{"formula": "MoWS2Se2", "sg": "#187", "xc": "vdW-DF", "mean electron effective mass [m_e]": 0.67}
{"formula": "IrCoSi4", "sg": "R-3m", "case": "at 16 GPa", "xc": "LAK", "density of states within about 0.4 eV of the Fermi level [states/eV per atom]": 0.276}
{"formula": "HfTi3C2N2", "sg": "Pmm2", "case": "-3% uniaxial strain along [010]", "xc": "PET-OMAD-S (machine-learned potential)", "volume [Å³/atom]": 10.0}
{"formula": "rock-salt tin monophosphide", "sg": "#225", "xc": "LDA", "volume [Å³/atom]": 20.5}